In₂Tl₂Al₃Bi₇ in R3m was studied in DFT-PBEsol, where its formation energy equals 0.15 eV/atom.

As4Al2NSb5 in Pm was studied in DFT-HSE06 (remark: doubtful: it includes the strain energy of another functional's geometry), where its formation energy equals 0.26 eV/atom.

Sn₂TiSe₃Te₃ in Cm was studied in DFT (LDA) (remark: doubtful: it includes the strain energy of another functional's geometry), where its formation energy equals -0.38 eV/atom.

Within PET-OMAD-S (machine-learned potential), Pb₃SnS₃Te in Amm2 is found to have a formation energy of -0.46 eV/atom.